First-principles data

## amorphous HfO2 between TaN(001) electrodes with 4.8 more O per nm², mean line of the regular Ta atoms inside the electrode in a stack
r²SCAN ΔSCF results
remark: one small model of the interface; the stack has a lower, rebuilt form
Ta 4f XPS binding energy difference (solid vs. Fermi level minus gas-phase TaF5 vs. vacuum level): -11.86 eV

## metal-insulator-metal stack (amorphous Al2O3, TaN(001) electrodes, O excess of 4.8 atoms/nm²), Ta atom (bonded to 6 N at 2.15 to 2.27 Å; 4.4 Å into the electrode from the electrode's outer plane) in a stack
LAK ΔSCF on r²SCAN geometries results
remark: atoms' shifts narrowly missed their lab check; one small model of the interface; the stack has a lower, rebuilt form
Ta 4f XPS binding energy difference (solid vs. Fermi level minus gas-phase TaF5 vs. vacuum level): -11.58 eV
Ta 4f core-level shift relative to the mean binding energy inside the electrode: 0.06 eV

## metal-insulator-metal stack (amorphous Ta2O5, TiN(001) electrodes, O excess of 5.2 atoms/nm²), mean line of the regular Ta atoms 3 to 5.5 Å from the metal in the amorphous Ta2O5 in a stack
r²SCAN ΔSCF results
remark: one small model of the interface; the oxide's binding energies are probably too high
Ta 4f XPS binding energy difference (solid vs. Fermi level minus gas-phase TaF5 vs. vacuum level): -9.98 eV

## TaC(001)/m-HfO2(001)/TaC(001) stack, Ta atom (bonded to 1 O at 2.19 Å and 5 C at 2.20 to 2.30 Å; in the electrode's outer plane) in a stack
PBEsol ΔSCF on r²SCAN geometries results
remark: atoms' shifts narrowly missed their lab check; one small model of the interface
Ta 4f XPS binding energy difference (solid vs. Fermi level minus gas-phase TaF5 vs. vacuum level): -11.46 eV
Ta 4f core-level shift relative to the mean binding energy inside the electrode: 0.14 eV
initial-state component of the tantalum 4f chemical shift from the mean peak position inside the electrode: 0.17 eV
Ta 4f final-state shift (screening part only) relative to the electrode-interior mean: -0.03 eV